Crystal, Symmetry, Theory, Remark, Highest phonon wavenumber at q = 0 (without LO–TO splitting) [cm⁻¹]
AsCa3N, P6_3/mmc, hybrid DFT (HSE06), without LO-TO splitting, 641